An interstitial O atom in Hf<sub>3</sub>N (R-3c) was studied in DFT (r2SCAN), where its E<sub>bind</sub> (single O interstitial) equals 5.37 eV, its relaxation volume Ω<sub>rel</sub> of an interstitial oxygen atom equals 0.4 Å³ and its net cell magnetic moment change ΔM for one added O atom equals 0.00 μB. La<sub>7</sub>Co<sub>2</sub>In<sub>3</sub> (Cmmm) was studied in DFT (r2SCAN), where its ρ equals 6.64 g cm⁻³, its energy relative to the most stable decomposition products equals 55 meV atom⁻¹, its cohesive energy equals 4.02 eV per atom and its density of states at the Fermi energy equals 0.71 per eV per atom.